{"compound": "Ba8W8C15", "space_group": "P1, triclinic", "method": "r2SCAN+rVV10", "cell volume per atom [Å^3/atom]": 20.1}
{"compound": "Ga3S4", "space_group": "P2_1/c, monoclinic", "method": "r2SCAN+rVV10", "magnetization M [μ_B/atom]": 0.00}
{"compound": "Cu2NiSiS4", "space_group": "Fmm2", "method": "r²SCAN", "bulk modulus K [GPa]": 87}
{"compound": "GeMoO5", "space_group": "C2/m, monoclinic", "method": "r2SCAN+rVV10", "cell volume per atom [Å^3/atom]": 11.4}